amorphous multicomponent oxide with In, Ga and Zn cations in a mole ratio of 2:1:1, O atom (bonded to 2 In, 1 Ga and 1 Zn; 2.71 Å from the defect) at an O vacancy holding one H (charge -1; as H on metal; the missing O was bonded to 1 In and 2 Ga; nearest metals Ga at 1.9 Å, Ga at 2.0 Å, In at 2.3 Å, In at 3.0 Å and Zn at 3.5 Å) | r²SCAN (remark: not checked against measurements; a learned potential made the glass; it may ionize in a larger cell; metals trap two of the electrons, and in HSE06 such forms are almost never as stable as charge +1; without the cell's charged background, about 0.2 eV higher per unit of positive charge; with the core hole its sign may differ) | initial-state O 1s binding-energy shift (relative to its element's mean in the defect-free film) 0.45 eV | initial-state O 1s binding-energy shift (relative to the same atom without the defect) -0.05 eV
surface step NH$_{3}$* + Br* → NH$_{2}$* + HBr* on the Hf/N-terminated (100) face of HfN | r²SCAN+rVV10//rev-vdW-DF2 (remark: the same calculation in rev-vdW-DF2 missed its lab check; freeing the products takes more than this barrier; only an estimate, as no saddle converged; a reactant or product has no intact minimum) | activation barrier from the separately adsorbed reactants 2.26 eV
HfSiO$_{4}$ in I4$_{1}$/amd, No. 141, Y$_{Hf}$, q = 0, S = 1/2, approximately C1 symmetry | DD-PBE0 on HSE06 geometries (remark: the defect's images may have set the spin's place) | net spin on all the Hf atoms -0.02 electrons | net spin on all the O atoms 1.03 electrons | net spin on all the Si atoms -0.01 electrons | net spin on all the Y atoms 0.00 electrons
gaseous SbMe2(tBu), name: (tert-butyl)dimethylantimony | ωB97M-V without VV10//ωB97X-D3(BJ) | dipole moment 0.70 D
monoclinic ZrO$_{2}$ in P2$_{1}$/c, No. 14, Nb$_{Zr}$–Y$_{Zr}$ pair, charge +1, spin 1/2, about C1 symmetry, nucleus: Zr with 7 O at 2.03 to 2.34 Å, 2.17 Å from the atom with the most spin | r²SCAN on HSE06 geometries (remark: the isotropic part lacks core polarization; in a test radical the isotropic part was over 25% off the all-electron value) | axial ⁹¹Zr hyperfine coupling b (A∥ = a + 2b) 0.53 MHz
aqueous-phase oxidative attack of H$_{2}$O$_{2}$ on the Ge–Ge bond of a GeH$_{2}$(GeH$_{3}$)-GeH$_{3}$ cluster representing germanium, without additional explicit water molecules, one-step (concerted) oxidation, etchant at 1 M | LC-ωPBE-D3(BJ)/SMD//B3LYP-D4 (remark: this method missed its lab check; the change with temperature is unreliable; a closed shell was kept, though an open one is lower; B3LYP-D4 and ωB97M-V disagree, so the saddle may be misplaced; ωB97M-V's barriers for Ge and SiGe are far above those from measured etch rates) | log10 of the Eyring rate per bond in s⁻¹ (80 °C, 1 mol/L of etchant) -20.9
diamond cubic Si in Fd$\bar{3}$m, No. 227, B$_{Si}$–Co$_{i}$ pair, charge state 0, C_3v symmetry | RPBE at r²SCAN's lattice | mean distance from B to 4 Si neighbours (for the defect's B, 64-site cell, one k-point) 2.143 Å
nickel silicide (Ni$_{3}$Si) in Pm$\bar{3}$m, No. 221, aluminum diffusion via vacancies, on the Ni sublattice, in a pair with one Ni vacancy | optB86b-vdW on r²SCAN geometries (remark: the same calculation in r2SCAN missed its lab check; an upper bound) | activation energy of diffusion at a fixed vacancy concentration 0.86 eV
α-cristobalite SiO2(101) with 4.9 single silanols per nm², reaction O-H* + BF3 → O-BF2* + HF (first ligand exchange), 1.63 nm² cell | HSE06-D3(BJ)//r²SCAN+rVV10 (remark: not checked against measurements) | adsorption energy before reaction (negative if bound) -0.64 eV | reaction energy (from the separated reactants to the separated products) -0.02 eV | reaction energy (from the separated reactants to the adsorbed products, before desorption) -0.57 eV | desorption energy of the gaseous product 0.55 eV
[Sn(OH)$_{6}$]²⁻(aq) + C$_{2}$H$_{5}$NO$_{2}$(aq) ⇌ [Sn(C$_{2}$H$_{4}$NO$_{2}$)(OH)$_{5}$]²⁻(aq) + H$_{2}$O, ligand, in any protonation state: glycinate | PBE0-D3(BJ)/SMD//B3LYP-D4 with no outer waters (remark: not checked against measurements, and ωB97M-V/SMD's mean absolute error on binding constants is 9.3 log units) | log10 of the equilibrium constant at 25 °C 4.1
H$_{2}$ on fluorinated cubic bixbyite Y$_{2}$O$_{3}$(111) with F_br at 3.1 nm⁻², adsorbed as the whole molecule, 0.52 per square nanometre | HSE06-D3//r²SCAN+rVV10 (remark: not checked against measurements) | adsorption energy (negative if bound) -0.19 eV
bare Al(111), ordered monolayer of the thiol C11H25NS (R-SH → RS* + ½ H2, R = 11-aminoundecyl), 3.63 molecules per nm², 1 per cell | rev-vdW-DF2 (remark: this kind of calculation missed its lab check; such tilts were far too large) | tilt of the tails from the surface normal 49 degrees
O vacancy near the interface of amorphous Al$_{2}$O$_{3}$ on monolayer WSe$_{2}$, a-Al$_{2}$O$_{3}$ side, 4.1 Å from interface 1, site with 4 Al nearest neighbors | HSE06+D3(BJ) (remark: one site in one model; one charge is only metastable; the glass itself may hold the carrier; includes a wider rearrangement of the stack; not converged with the cell's size; an unsure charge correction; a lower structure may be missing; this method missed its lab check; includes rebonding) | vertical level above valence band of monolayer WSe2 (charge +1 to +2) 0.14 eV | relaxation energy after the vertical transition (charge +1 to +2) 2.53 eV | mass-weighted displacement ΔQ between the charge states (+2/+1) 5.1 amu^½ Å
non-polar orthorhombic (Pbcn) HfO2 with La on 6.25% of the cation sites and compensating vacancies on 1.56% of the O sites, with the dopants filling adjacent cation planes in turn, normal to the polar phase's b axis, relaxed lattice, Hf$_{30}$La$_{2}$O$_{63}$ simulation cell | r²SCAN+rVV10 (remark: not checked against measurements) | calculated band gap (counting any defect levels) 4.12 eV
tantalum arsenide (TaAs) in I4$_{1}$md, No. 109, suspended (001)-oriented film, 0.59 nm in thickness,, thickness: 4 atomic layers, termination: asymmetric (Ta on top), top-side adsorbate: ordered N at 8.4 atoms/nm², temperature: 300 K, transport axis: in-plane <100> with the lower conductance | PBEsol + non-self-consistent spin-orbit coupling on rescaled r²SCAN geometries (remark: not checked against measurements) | ballistic conductance per width 4.72 G₀/nm | ballistic conductance per cross-sectional area 0.628 ×10¹⁵ S/m² | ratio to the bulk's ballistic conductance per area 19.0 | ratio to the bulk's conductivity (at the same constant relaxation time) 13.3
V_O+H complex in a-InSnO with In:Sn = 1:1, In–H–Sn bridge in charge state 0, In–H 1.84 Å, H–Sn 1.91 Å, min. H···O separation 2.59 Å | r²SCAN (remark: a learned potential made the glass) | Bader charge of H -0.43 e
amorphous multicomponent oxide with In, Ga and Zn cations in a mole ratio of 1:4:1, Ga atom (bonded to 5 O; 3.14 Å from the defect) at an O vacancy holding one H (charge -1; as H on metal; the missing O was bonded to 2 Ga and 1 Zn; nearest metals Ga at 1.3 Å, Ga at 1.7 Å, Zn at 2.1 Å, Ga at 3.0 Å and Ga at 3.5 Å) | LAK on r²SCAN geometries (remark: such values missed their lab check; a learned potential made the glass; metals trap two of the electrons, and in HSE06 such forms are almost never as stable as charge +1) | quadrupole coupling C_Q of ⁷¹Ga 14.2 MHz
amorphous HfO2 on amorphous InGa3Zn2O8, O atom (bonded to 2 Ga at 1.80 to 1.91 Å and 1 Zn at 1.95 Å; 2.7 Å from the defect's centre; 5.6 Å into the amorphous InGa3Zn2O8 from the other interface) at an O vacancy with added N (charge 0; spin moment 1 μB; 6.4 Å into the amorphous InGa3Zn2O8 from the interface) in a stack | HSE06 (remark: one small model of the interface) | intrinsic-atomic-orbital (IAO) charge of O (ground state) -0.90 e
amorphous Ga2O3, Ga atom (bonded to 5 O; 2.38 Å from the defect) at interstitial H (charge -1; as a hydroxyl; nearest metals Ga at 2.3 Å, Ga at 2.3 Å, Ga at 2.4 Å, Ga at 2.5 Å and Ga at 2.9 Å) | r²SCAN (remark: not checked against measurements; a learned potential made the glass; metals trap two of the electrons; includes a lasting rearrangement of the glass; without the cell's charged background, about 0.2 eV higher per unit of positive charge; with the core hole its sign may differ) | initial-state Ga 1s binding-energy shift (relative to its element's mean in the defect-free film) 0.09 eV | initial-state Ga 1s binding-energy shift (relative to the same atom without the defect) 0.04 eV
acid hydrolysis of the Si-C bond of Si(OH)$_{3}$-CH$_{2}$F by H$_{3}$O⁺ in water (cluster model of an as-deposited or plasma-treated low-k film), 3 additional explicit H₂O, etchant at 1 mol L⁻¹, associative reaction path | ωB97M-V/C-PCM//B3LYP-D4 (remark: this method missed its lab check; probably too high, as the hydronium must stay beside the bond) | Gibbs energy of the reactant complex relative to the separated reactants (25 °C) 28.5 kJ/mol | Gibbs energy of the first transition state relative to the separated reactants (Si-O forms, 25 °C) 58.0 kJ/mol | Gibbs energy of the intermediate relative to the separated reactants (adduct, 25 °C) 50.5 kJ/mol | Gibbs energy of the second transition state relative to the separated reactants (Si-C breaks and 2 H transfers, 25 °C) 193.3 kJ/mol | Gibbs energy of the product complex relative to the separated reactants (25 °C) -66.9 kJ/mol
the gas-phase protolysis Rh(CH2CHCH2)(CO)2 + CH3CH2OH → Rh(CH3CH2O)(CO)2 + CH3CHCH2 | PBE0-D3(BJ)//ωB97X-D3(BJ) (remark: the same calculation in ωB97M-V missed its lab check on activation energies; the saddle lies below the separated products) | activation enthalpy at 298 K (from separated reactants, singlet path) 43.8 kJ/mol
gaseous AlMe(NEtMe), name: (ethylmethylamido)(methyl)aluminium | G0W0@ωB97X-D3(BJ)//ωB97X-D3(BJ) (remark: not checked against measurements) | binding energy of occupied level 1 (counted from the highest, with levels of like energy grouped) 7.5 eV | binding energy of occupied level 2 (counted from the highest, with levels of like energy grouped) 8.5 eV | binding energy of occupied level 3 (counted from the highest, with levels of like energy grouped) 10.6 eV | binding energy of occupied level 4 (counted from the highest, with levels of like energy grouped) 11.0 eV | binding energy of occupied level 5 (counted from the highest, with levels of like energy grouped) 12.2 eV | binding energy of occupied level 6 (counted from the highest, with levels of like energy grouped) 12.5 eV
diffusion of the pair of substitutional S and a vacancy on Si sites along the coincidence interface of tetragonal MoSi2(110) with bcc Ta(110), surface cell ratio 3:7, misorientation 24.7°, Ta strain ε1 = 1.4%, ε2 = -3.1% | PBEsol (remark: the same calculation in r2SCAN missed its lab check; an idealized interface) | migration barrier (along [-111]) 1.85 eV | migration barrier (in the plane, perpendicular to [-111]) 1.85 eV | migration barrier in the easiest direction minus the bulk's 0.72 eV | migration barrier in the easiest direction minus the bulk's, plus the segregation energy -0.57 eV
a-InGaO (In:Ga = 3:1), O atom (bonded to 4 In; 2.28 Å from the defect) at an O vacancy (charge +2; the missing O was bonded to 4 In; nearest metals In at 2.1 Å, In at 2.2 Å, In at 2.4 Å, In at 2.6 Å and In at 3.5 Å) | r²SCAN (remark: such values missed their lab check; a learned potential made the glass; the structure isn't a minimum in HSE06) | quadrupole coupling C_Q of ¹⁷O 3.16 MHz | field-gradient asymmetry η 0.19
O vacancy near the interface of SiO$_{2}$ on the polar faces of 4H-SiC, 2.6 Å into the amorphous SiO2 from interface 2, the C face, (000-1), of 4H-SiC against SiO2, total charge 0, reaction: Si-Si + H2O → Si-OH + H-Si | RPBE (remark: one path at one site in one model; the top is that of the reactants' approach, before the bond breaks; the reactants have a lower arrangement; the bond breaks after this top; not checked against measurements) | forward barrier 0.95 eV
Si on Ga's site with added H near the interface of pseudomorphic Al0.25Ga0.75N on GaN(0001), 3.6 Å from the Al$_{0.25}$Ga$_{0.75}$N/Ga-face GaN(0001) interface (interface 1), on the GaN side | r²SCAN (remark: one site in one model; a metastable level in HSE06; the passivant doesn't stay bonded at the defect; the same calculation in HSE06 missed its lab check) | transition level above valence band of GaN (+1/0) 0.79 eV
niobium silicide (NbSi$_{2}$) in P6$_{2}$22, No. 180, H$_{i}$–V$_{Nb}$ pair | LAK + defect scattering theory (remark: not checked against measurements) | residual resistivity in the dilute limit (averaged over directions) 70.5 μΩ cm per at.%
gaseous WOF4(AsH3), name: (arsine)tetrafluorooxotungsten | binary-encounter-Bethe (BEB) theory on G0W0 levels//ωB97X-D3(BJ) (remark: not checked against measurements) | total electron-impact ionization cross section at 100 eV 14.7 Å² | total electron-impact ionization cross section at 200 eV 12.8 Å² | total electron-impact ionization cross section at 500 eV 8.09 Å² | total electron-impact ionization cross section at 1000 eV 5.07 Å²
a-InGaZnO$_{4}$ at a low density of 5.53 g/cm³, O atom (bonded to 1 In, 1 Ga and 1 Zn; 2.65 Å from the defect) at two interstitial H from a split H2 (charge 0; as one H on metal and a hydroxyl; the metals nearest to either H are Zn at 1.6 Å, Ga at 2.4 Å, Zn at 2.5 Å, Ga at 2.6 Å and Zn at 2.7 Å) | r²SCAN (remark: such values missed their lab check; a learned potential made the glass) | quadrupole coupling C_Q of ¹⁷O -4.36 MHz | field-gradient asymmetry η 0.79
amorphous In-Ga-Zn oxide (In:Ga:Zn = 1:3:6), Zn atom (bonded to 4 O; 3.58 Å from the defect) at interstitial H (charge -1; as H on metal; nearest metals Ga at 1.6 Å, Ga at 2.0 Å, Ga at 2.9 Å, In at 3.0 Å and Zn at 3.3 Å) | r²SCAN (remark: not checked against measurements; a learned potential made the glass; usually not the lowest form at this charge; without the cell's charged background, about 0.2 eV higher per unit of positive charge; with the core hole its sign may differ) | initial-state Zn 1s binding-energy shift (relative to its element's mean in the defect-free film) -0.18 eV | initial-state Zn 1s binding-energy shift (relative to the same atom without the defect) 0.23 eV
a-InGaO (In:Ga = 2:1), O atom (neighbours In at 2.07 Å (which has 7 O), In at 2.20 Å (6 O), In at 2.22 Å (6 O), In at 2.44 Å (6 O)), defect-free, melt-quenched sample 8, broadened by 1 eV, energy scale aligned to the experimental peak of ZnO | LAK with a full core hole on r²SCAN geometries (remark: not checked against measurements; a learned potential made the glass) | peak cross-section of the O K-edge absorption (1st of 3 peaks) 0.87 Mb | peak cross-section of the O K-edge absorption (2nd of 3 peaks) 0.72 Mb | peak cross-section of the O K-edge absorption (3rd of 3 peaks) 0.77 Mb
ordered Hf$_{0.5}$Zr$_{0.5}$O$_{2}$ in Pc, No. 7, F$_{O}$–La$_{Zr}$ pair, polar orthorhombic phase, Hf and Zr in alternate (001) planes, charge +1, spin 1/2, on the O site with 2 Hf and 1 Zr at a mean 2.11 Å, about C1 symmetry, nucleus: Hf with 7 O at 2.01 to 2.33 Å, 2.09 Å from the atom with the most spin | r²SCAN on HSE06 geometries (remark: a lower, rearranged state exists) | net spin on the atom (in its Voronoi cell) -0.010 electrons